crystal, space group, case, theory, remark, result, measured
AlIn3Sb2As2, R3m, -, LDA, -, N(E) within ~0.2 eV of E_F 0.042 states/eV per atom, -
Cu3RhPt2, P4/mmm, -, r²SCAN, -, density 14.24 g/cm3; average nearest-neighbor distance ⟨d_NN⟩ 2.620 angstrom; lattice parameter a 2.733 angstrom; lattice parameter c 10.67 angstrom; avg. NN distance at the Rh site (12 neighbors) 2.648 angstrom, -
rutile-type RuO2, -, (110) plane strained biaxially by +1.5%, r²SCAN, without LO-TO splitting, ω_max(Γ) 696 cm^-1, "unstrained RuO2 (rutile, P42/mnm): highest zone-centre phonon = 715 cm⁻¹ (B2g, highest of Raman-active modes only, Raman scattering)"
BiAlZn2O6, R3, (11-20) plane strained biaxially by -2%, GGA-PBEsol, doubtful, direction-averaged optical dielectric constant 5.770; isotropically averaged refractive index n(λ → ∞) 2.402, -
CuTbP2, I-4m2, -, PET-OMat-S (machine-learned potential), -, "elastic modulus C44 65.95 GPa; Hill-averaged Poisson ratio 0.241; polycrystalline longitudinal sound velocity 5.245 km s⁻¹; speed of sound (shear waves, polycrystal) 3.062 km s⁻¹; θ_D from the mean sound velocity 387.0 K", -
CdPt3, P4/mmm, in the unit cell of Pt3Au, LDA, -, N(E) within ~0.2 eV of E_F 1.129 states/eV per atom; average Fermi velocity 3.499 10⁵ m/s, -
AlInPAs, R3m, at 3 GPa, optB86b-vdW, -, theoretical min. direct gap 1.346 eV, -
CuInSe2, R-3m, in the unit cell of YCuSe2, HSE, -, minimum optical phonon frequency ω_min at the Γ point (imaginary modes negative) 64.45 cm^-1, -
BaSbO3, R-3, -, r2SCAN+rVV10, -, formation enthalpy -2.28 eV/atom, -
CdSe, P42/mnm, -, DD-r2SCANH, -, theoretical min. direct gap 2.109 eV, CdSe (P63mc): band gap = 1.7 eV (300 K)
SrPtO3, Imma, "+2% biaxial strain in the (100) plane, other dimensions held", HISS, -, theoretical min. direct gap 2.153 eV; E_strained − E_unstrained 14.30 meV/atom; mean in-plane stress σ_∥ (positive = tensile) 9.039 GPa, -
In3Ga5Se5S3, P3m1, +1.5% biaxial strain in the (0001) plane, MACE-MPA-0+D3(BJ) (machine-learned potential), -, minimum optical phonon frequency ω_min at the Γ point (imaginary modes negative) 15.47 cm^-1, -
PtBa4, P2/m, -, GGA-PBEsol, -, minimum optical phonon frequency ω_min at the Γ point (imaginary modes negative) 24.40 cm^-1, -
RbCrF6, R-3, -, MACE-MPA-0 (machine-learned potential), doubtful, minimum optical phonon frequency ω_min at the Γ point (imaginary modes negative) 24.81 cm^-1, -
CdSbP, C2, -, LMBJ, -, orientationally averaged effective hole mass (harmonic average) 0.217 m₀, -
MgZn2Te3, Cmc21, -, r²SCAN, -, minimum optical phonon frequency ω_min at the Γ point (imaginary modes negative) 42.06 cm^-1; direction-averaged optical dielectric constant 6.611; isotropically averaged refractive index n(λ → ∞) 2.571, -